DFT results

r2SCAN run on La2I5 (010) surface (P2_1/m), film thickness 8.6 Å finished: surface formation energy = 0.27 J/m2
HSE06 run on ZrIr2Zn (110) surface (Fm-3m), film thickness 4.4 Å (remark: doubtful: it includes the strain energy of another functional's geometry) finished: surface formation energy = 2.06 J/m2
r2SCAN run on InGa4Al (100) surface (C2/m), film thickness 6.8 Å finished: surface formation energy = 0.42 J/m2
PBEsol run on ScPd2AgGa2 (P-3m1), (10-10) surface, 7.6 Å film finished: surface formation energy = 1.54 J/m2
PBEsol run on HfTi2SiC4 (P3m1), (11-20) surface, 8.4 Å film finished: surface formation energy = 1.93 J/m2
r2SCAN+rVV10 run on LaScNiP2 (10-10) surface (P6_3mc), film thickness 13.8 Å (remark: doubtful: it includes the strain energy of another functional's geometry) finished: surface formation energy = 2.05 J/m2
LDA run on Y2Ni6B (111) surface (Fm-3m), film thickness 17.8 Å (remark: doubtful: it includes the strain energy of another functional's geometry) finished: surface formation energy = 1.67 J/m2
rev-vdW-DF2 run on HfAgGe2 (100) surface (P4/nmm), film thickness 5.8 Å (remark: doubtful: it includes the strain energy of another functional's geometry) finished: surface formation energy = 1.66 J/m2
r2SCAN run on Pd8In (110) surface (I4/mmm), film thickness 11.8 Å finished: surface formation energy = 1.69 J/m2
r2SCAN run on YAu2Ga2 (100) surface (P4/nmm), film thickness 8.5 Å (remark: doubtful: the cells may differ in a second way, such as a distortion that only some of them made, so their differences needn't come from the stated change) finished: surface formation energy = 1.10 J/m2
r2SCAN run on YAuSi (10-10) surface (P-62m), film thickness 12.0 Å finished: surface formation energy = 1.59 J/m2
MACE-MPA-0 (machine-learned potential) run on TaMn4Al3 (110) surface (P4/mmm), film thickness 8.5 Å finished: surface formation energy = 1.86 J/m2
rMS-RPBEl run on Bf-TiB (100) surface, film thickness 4.9 Å (remark: doubtful: it includes the strain energy of another functional's geometry) finished: surface formation energy = 3.32 J/m2
SevenNet-0 (machine-learned potential) run on TaPd (P4/mmm), (110) surface, 11.8 Å film finished: surface formation energy = 1.69 J/m2
HSE06 run on ZnInAsSe (11-20) surface (R3m), film thickness 16.7 Å finished: surface formation energy = 0.41 J/m2
HSE06 run on MgBe2P2 (11-20) surface (P-3m1), film thickness 12.7 Å finished: surface formation energy = 0.93 J/m2
r2SCAN run on TiCoNiGa (110) surface (F-43m), film thickness 8.2 Å (remark: doubtful: it includes the strain energy of another functional's geometry) finished: surface formation energy = 2.15 J/m2
LDA run on Hf2Ni4ZnAl (11-20) surface (P-3m1), film thickness 10.1 Å (remark: doubtful: it includes the strain energy of another functional's geometry) finished: surface formation energy = 2.55 J/m2
PET-OMat-S (machine-learned potential) run on HfIr5Al4 (P4/mmm), (110) surface, 8.4 Å film finished: surface formation energy = 2.05 J/m2
PET-MAD-S 1.6 (machine-learned potential) run on Zr5Cu2Al (100) surface (I4/mmm), film thickness 10.7 Å finished: surface formation energy = 1.77 J/m2
EAM (force field) run on TaCoCuAl (F-43m), (110) surface, 10.5 Å film finished: surface formation energy = 1.30 J/m2
PET-OMat-S (machine-learned potential) run on HfNiGe (010) surface (Pnma), film thickness 9.6 Å finished: surface formation energy = 1.93 J/m2
PET-OMat-S (machine-learned potential) run on Ba3MoO6 (010) surface (C2/m), film thickness 9.1 Å (remark: doubtful: the cells may differ in a second way, such as a distortion that only some of them made, so their differences needn't come from the stated change) finished: surface formation energy = 0.78 J/m2
PBEsol run on NbVO5 (010) surface (P2_1/m), film thickness 5.5 Å finished: surface formation energy = 0.52 J/m2